compound	space group	method	magnetic moment [μB/atom]
hexagonal In$_2$Ni$_2$Te	P$\bar{6}$m2, hexagonal	LDA+U+SOC	0.0